Calculated properties

formula	symmetry	method	remark	energy of mixing from HfNbTi2C4 and HfNbTa2C4 in the C2/m structure [meV/atom]
triclinic Ti3TaNb2Hf2C8	P1, #1	DFT-LDA	doubtful: it includes the strain energy of another functional's geometry	-13.04